ZrO2:Ce (Pca2₁, Ce on 6.25% of cation sites), film orientation (111), biaxial strain +3%, one Zr30Ce2O64 SQS, switching path: uniform, via tetragonal | r2SCAN+rVV10 (remark: not checked against measurements; the tetragonal structure is distorted) | energy difference between the reversed and initial states at fixed dopant positions -5.6 meV per formula unit | Ps along c (ΔP/2) 39.0 μC cm⁻² | out-of-plane spontaneous polarization 21.9 μC cm⁻²
ferroelectric orthorhombic phase of HfO2 with 6.25% Ce on cation sites, the dopants filling neighbouring cation layers perpendicular to [010] one after another, Hf30Ce2O64 cell, zero applied stress, homogeneous P reversal with polar → spacer and spacer → polar layer transformation | GGA-PBEsol (remark: not checked against measurements) | energy difference between the reversed and initial states at fixed dopant positions -0.1 meV per formula unit | Ps along c (ΔP/2) 52.0 μC cm⁻²
Hf0.5Zr0.5O2:Te (Pca2₁, Te on 3.12% of cation sites), at zero stress, one Zr16Hf15TeO64 SQS realization, spatially uniform switching, roles of polar and spacer layers exchanged | DFT-LDA (remark: not checked against measurements) | energy difference between the reversed and initial states at fixed dopant positions 0.1 meV per formula unit | Ps along c (ΔP/2) 54.7 μC cm⁻²
HfO2 in the polar orthorhombic Pca2_1 structure with La replacing 6.25% and Ce replacing 3.12% of the cations, charge-balanced by vacancies on 1.56% of the O sites, at zero stress, one Hf29La2CeO63 SQS realization, spatially uniform switching, roles of polar and spacer layers exchanged | r²SCAN (remark: not checked against measurements) | energy difference between the reversed and initial states at fixed dopant positions 17.2 meV per formula unit | Ps along c (ΔP/2) 43.7 μC cm⁻²
Hf0.5Zr0.5O2 (polar orthorhombic, No. 29) doped with Ga and Ta on 3.12% and 3.12% of the cation sites respectively, at zero stress, one Hf15Zr15GaTaO64 SQS realization, spatially uniform switching, roles of polar and spacer layers exchanged | r²SCAN (remark: not checked against measurements) | energy difference between the reversed and initial states at fixed dopant positions -1.0 meV per formula unit | Ps along c (ΔP/2) 49.4 μC cm⁻²
Hf0.25Zr0.75O2:Ce (Pca2₁, Ce on 6.25% of cation sites), at zero stress, one Zr23Hf7Ce2O64 SQS realization, spatially uniform switching, roles of polar and spacer layers exchanged | DFT-LDA (remark: not checked against measurements) | energy difference between the reversed and initial states at fixed dopant positions -1.1 meV per formula unit | Ps along c (ΔP/2) 53.6 μC cm⁻²
Hf0.5Zr0.5O2 (polar orthorhombic, No. 29) doped with Al and Ta on 6.25% and 6.25% of the cation sites respectively, at zero stress, one Hf14Zr14Al2Ta2O64 SQS realization, spatially uniform switching, roles of polar and spacer layers exchanged | r2SCAN+rVV10 (remark: not checked against measurements) | energy difference between the reversed and initial states at fixed dopant positions 10.2 meV per formula unit | Ps along c (ΔP/2) 48.1 μC cm⁻²
polar orthorhombic (Pca21) HfO2 with Mg on 3.12% of the cation sites and compensating vacancies on 1.56% of the O sites, (111) film at -1% biaxial strain, one quasi-random Hf31MgO63 cell, uniform polarization reversal with the polar and spacer layers swapping roles | r2SCAN+rVV10 (remark: not checked against measurements) | energy difference between the reversed and initial states at fixed dopant positions 21.6 meV per formula unit | Ps along c (ΔP/2) 52.8 μC cm⁻² | out-of-plane spontaneous polarization 31.1 μC cm⁻²
polar o-phase of Hf0.5Zr0.5O2 (space group Pca2_1) doped with W at 6.25% of cation sites and charge-balanced by vacancies on 3.12% of cation sites, at zero stress, one Zr15Hf14W2O64 SQS realization, spatially uniform switching, roles of polar and spacer layers exchanged | r2SCAN+rVV10 (remark: not checked against measurements) | energy difference between the reversed and initial states at fixed dopant positions 9.9 meV per formula unit | Ps along c (ΔP/2) 56.2 μC cm⁻²
polar orthorhombic (Pca21) Hf0.5Zr0.5O2 with Ti on 25% of the cation sites, stress-free, one quasi-random Hf12Zr12Ti8O64 cell, uniform polarization reversal with the polar and spacer layers swapping roles | DFT-LDA (remark: not checked against measurements) | energy difference between the reversed and initial states at fixed dopant positions -1.9 meV per formula unit | Ps along c (ΔP/2) 58.4 μC cm⁻²
Hf0.5Zr0.5O2:Si (Pca2₁, Si on 6.25% of cation sites), at zero stress, one Hf15Zr15Si2O64 SQS realization, spatially uniform switching, roles of polar and spacer layers exchanged | r²SCAN (remark: not checked against measurements) | energy difference between the reversed and initial states at fixed dopant positions -2.1 meV per formula unit | Ps along c (ΔP/2) 37.9 μC cm⁻²
HfO2 (polar orthorhombic, No. 29) doped with Gd and Nb on 3.12% and 3.12% of the cation sites respectively, at zero stress, one Hf30GdNbO64 SQS realization, spatially uniform switching, roles of polar and spacer layers exchanged | GGA-PBEsol (remark: not checked against measurements) | energy difference between the reversed and initial states at fixed dopant positions 0.4 meV per formula unit | Ps along c (ΔP/2) 54.1 μC cm⁻²
Sc-doped polar orthorhombic HfO2 (Pca2₁) with Sc on 6.25% of cation sites and charge-compensating vacancies on 1.56% of O sites, at zero stress, one Hf30Sc2O63 SQS realization, spatially uniform switching, roles of polar and spacer layers exchanged | DFT-LDA (remark: not checked against measurements) | energy difference between the reversed and initial states at fixed dopant positions 14.4 meV per formula unit | Ps along c (ΔP/2) 52.9 μC cm⁻²
polar orthorhombic (Pca21) Hf0.5Zr0.5O2 with Mg on 3.12% of the cation sites and compensating vacancies on 1.56% of the O sites, (111) film at +2% biaxial strain, one quasi-random Zr16Hf15MgO63 cell, uniform polarization reversal with the polar and spacer layers swapping roles | r2SCAN+rVV10 (remark: not checked against measurements) | energy difference between the reversed and initial states at fixed dopant positions 12.0 meV per formula unit | Ps along c (ΔP/2) 45.2 μC cm⁻² | out-of-plane spontaneous polarization 25.7 μC cm⁻²
Zn-doped polar orthorhombic Hf0.5Zr0.5O2 (Pca2₁) with Zn on 3.12% of cation sites and charge-compensating vacancies on 1.56% of O sites, at zero stress, one Zr16Hf15ZnO63 SQS realization, spatially uniform switching, roles of polar and spacer layers exchanged | r2SCAN+rVV10 (remark: not checked against measurements) | energy difference between the reversed and initial states at fixed dopant positions 17.2 meV per formula unit | Ps along c (ΔP/2) 50.4 μC cm⁻²
HfO2 in the polar orthorhombic Pca2_1 structure with Al replacing 6.25% and Ce replacing 3.12% of the cations, charge-balanced by vacancies on 1.56% of the O sites, at zero stress, one Hf29Al2CeO63 SQS realization, spatially uniform switching, roles of polar and spacer layers exchanged | r²SCAN (remark: not checked against measurements) | energy difference between the reversed and initial states at fixed dopant positions 18.6 meV per formula unit | Ps along c (ΔP/2) 44.5 μC cm⁻²
Fe-doped polar orthorhombic Hf0.5Zr0.5O2 (Pca2₁) with Fe on 6.25% of cation sites and charge-compensating vacancies on 1.56% of O sites, at zero stress, one Hf15Zr15Fe2O63 SQS realization, spatially uniform switching, roles of polar and spacer layers exchanged | GGA-PBEsol (remark: not checked against measurements) | energy difference between the reversed and initial states at fixed dopant positions 13.2 meV per formula unit | Ps along c (ΔP/2) 49.4 μC cm⁻²
Ba-doped polar orthorhombic ZrO2 (Pca2₁) with Ba on 3.12% of cation sites and charge-compensating vacancies on 1.56% of O sites, biaxially strained (+3%) (001) film, single Zr31BaO63 SQS, coherent polarization reversal by exchange of the polar and nonpolar spacer layers | r2SCAN+rVV10 (remark: not checked against measurements) | energy difference between the reversed and initial states at fixed dopant positions 14.3 meV per formula unit | Ps along c (ΔP/2) 34.7 μC cm⁻²
wurtzite AlN co-doped with Mg (25% of cation sites) and Ti (25% of cation sites), zero pressure, single Al24Mg12Ti12N48 SQS realization, uniform (no nucleation or domain walls) switching through the layered hexagonal structure | DFT-LDA (remark: not checked against measurements) | energy difference between the reversed and initial states at fixed dopant positions 7.3 meV per formula unit | Ps along c (ΔP/2) 113.9 μC cm⁻²
Ba-doped polar orthorhombic HfO2 (Pca2₁) with Ba on 9.38% of cation sites and charge-compensating vacancies on 4.69% of O sites, at zero stress, one Hf29Ba3O61 SQS realization, spatially uniform switching, roles of polar and spacer layers exchanged | r2SCAN+rVV10 (remark: not checked against measurements; a more distorted form of the stress-free polar phase is lower; includes an atom's hop to another site) | energy difference between the reversed and initial states at fixed dopant positions 13.9 meV per formula unit | Ps along c (ΔP/2) 42.8 μC cm⁻²
ZrO2 (polar orthorhombic, No. 29) doped with La and Ta on 6.25% and 6.25% of the cation sites respectively, zero stress, one Zr28La2Ta2O64 SQS supercell, coherent switching path through the t-phase | DFT-LDA (remark: not checked against measurements) | energy difference between the reversed and initial states at fixed dopant positions -6.1 meV per formula unit | Ps along c (ΔP/2) 53.9 μC cm⁻²
Hf0.5Zr0.5O2:Ti (Pca2₁, Ti on 6.25% of cation sites), biaxially strained (0%) (111) film, single Hf15Zr15Ti2O64 SQS, coherent polarization reversal by exchange of the polar and nonpolar spacer layers | r2SCAN+rVV10 (remark: not checked against measurements) | energy difference between the reversed and initial states at fixed dopant positions 0.0 meV per formula unit | Ps along c (ΔP/2) 53.4 μC cm⁻² | out-of-plane spontaneous polarization 31.1 μC cm⁻²
Pca2₁ HfO2 with Zr on 75% of cation sites, the dopants filling neighbouring cation planes one after another along a, Zr24Hf8O64 cell, zero applied stress, homogeneous P reversal with polar → spacer and spacer → polar layer transformation | r2SCAN+rVV10 (remark: not checked against measurements) | energy difference between the reversed and initial states at fixed dopant positions 0.0 meV per formula unit | Ps along c (ΔP/2) 53.8 μC cm⁻²
Al-doped polar orthorhombic HfO2 (Pca2₁) with Al on 6.25% of cation sites and charge-compensating vacancies on 1.56% of O sites, biaxially strained (0%) (111) film, single Hf30Al2O63 SQS, coherent polarization reversal by exchange of the polar and nonpolar spacer layers | r²SCAN (remark: not checked against measurements) | energy difference between the reversed and initial states at fixed dopant positions 21.3 meV per formula unit | Ps along c (ΔP/2) 40.5 μC cm⁻²
polar orthorhombic (Pca21) Hf0.5Zr0.5O2 with Ge on 6.25% of the cation sites, (111) film at +1% biaxial strain, one quasi-random Hf15Zr15Ge2O64 cell, uniform polarization reversal with the polar and spacer layers swapping roles | r2SCAN+rVV10 (remark: not checked against measurements) | energy difference between the reversed and initial states at fixed dopant positions 0.4 meV per formula unit | Ps along c (ΔP/2) 41.4 μC cm⁻² | out-of-plane spontaneous polarization 23.9 μC cm⁻²
HfO2 in the polar orthorhombic Pca2_1 structure with Gd replacing 6.25% and Ce replacing 3.12% of the cations, charge-balanced by vacancies on 1.56% of the O sites, at zero stress, one Hf29Gd2CeO63 SQS realization, spatially uniform switching, roles of polar and spacer layers exchanged | r²SCAN (remark: not checked against measurements) | energy difference between the reversed and initial states at fixed dopant positions 21.8 meV per formula unit | Ps along c (ΔP/2) 44.5 μC cm⁻²
ZrO2 (polar orthorhombic, No. 29) doped with Y and Ta on 6.25% and 6.25% of the cation sites respectively, at zero stress, one Zr28Y2Ta2O64 SQS realization, spatially uniform switching, roles of polar and spacer layers exchanged | r²SCAN (remark: not checked against measurements) | energy difference between the reversed and initial states at fixed dopant positions -1.9 meV per formula unit | Ps along c (ΔP/2) 51.1 μC cm⁻²
Hf0.5Zr0.5O2 (polar orthorhombic, No. 29) doped with Y and Ta on 6.25% and 6.25% of the cation sites respectively, at zero stress, one Hf14Zr14Y2Ta2O64 SQS realization, spatially uniform switching, roles of polar and spacer layers exchanged | GGA-PBEsol (remark: not checked against measurements) | energy difference between the reversed and initial states at fixed dopant positions -2.3 meV per formula unit | Ps along c (ΔP/2) 53.9 μC cm⁻²
polar orthorhombic (Pca21) HfO2 with Ca on 3.12% of the cation sites and compensating vacancies on 1.56% of the O sites, (111) film at 0% biaxial strain, one quasi-random Hf31CaO63 cell, uniform polarization reversal with the polar and spacer layers swapping roles | r2SCAN+rVV10 (remark: not checked against measurements) | energy difference between the reversed and initial states at fixed dopant positions 18.0 meV per formula unit | Ps along c (ΔP/2) 50.3 μC cm⁻² | out-of-plane spontaneous polarization 29.3 μC cm⁻²
Hf0.75Zr0.25O2, polar orthorhombic Pca21 structure, O sublattice 4.69% vacant with no charge compensation, at zero stress, one Hf24Zr8O61 SQS realization, spatially uniform switching, roles of polar and spacer layers exchanged | GGA-PBEsol (remark: not checked against measurements; an electronic state is unsure) | energy difference between the reversed and initial states at fixed dopant positions 9.9 meV per formula unit
polar orthorhombic (Pca21) Hf0.5Zr0.5O2 with Ti on 9.38% of the cation sites, stress-free, one quasi-random Zr15Hf14Ti3O64 cell, uniform polarization reversal with the polar and spacer layers swapping roles | r2SCAN+rVV10 (remark: not checked against measurements) | energy difference between the reversed and initial states at fixed dopant positions 0.7 meV per formula unit | Ps along c (ΔP/2) 50.7 μC cm⁻²
polar orthorhombic (Pca21) Hf0.5Zr0.5O2 with Gd on 6.25% of the cation sites and compensating vacancies on 1.56% of the O sites, (111) film at +2% biaxial strain, one quasi-random Hf15Zr15Gd2O63 cell, uniform polarization reversal with the polar and spacer layers swapping roles | r²SCAN (remark: not checked against measurements) | energy difference between the reversed and initial states at fixed dopant positions 9.0 meV per formula unit | Ps along c (ΔP/2) 39.9 μC cm⁻²